[MGGAC] rhombohedral Rb3NbSe3Te (R3m): calculated energy band gap = 2.40 eV
[PET-OMat-S (machine-learned potential)] monoclinic Nb2P3 (C2/m) (remark: without LO-TO splitting): highest-frequency Γ mode without LO–TO splitting = 424 cm⁻¹
[LMBJ] tetragonal NaCd2InS4 (I-42m), lattice fixed to that of AgCd2InS4: calculated energy band gap = 3.28 eV
[HSE06] AlB2N3 (P-3m1): calculated E_g^dir = 1.691 eV